Calculated properties

HSE06 run on α-quartz SiO2, pair made of the H interstitial and a C dopant on an O site (H_{i}–C_{O}), in its lowest form at each charge (remark: not checked against measurements) finished: minimum principal component of the elastic dipole tensor, charge state -1, Fermi level at the valence band maximum (positive for expansion) = -0.5 eV, middle eigenvalue of the elastic dipole tensor, charge state -1, EF at the valence band maximum (positive for lattice expansion) = 1.1 eV, elastic dipole tensor, max. principal value (q = -1, EF at VBM, > 0 for expansion) = 7.6 eV
ωB97M-V//r2SCAN+rVV10 run on (3 NH2 + 1 NH3) per 4 top Al atoms on AlN(0001), reaction N-H* + HfCl4 → N-HfCl3* + HCl, 1.00 nm² cell (remark: r2SCAN+rVV10 missed its lab check on barriers; the polar slab has an unscreened field) finished: activation energy Ea referenced to the adsorbed state = 1.21 eV, energy of the transition state with respect to the separated reactants = -0.71 eV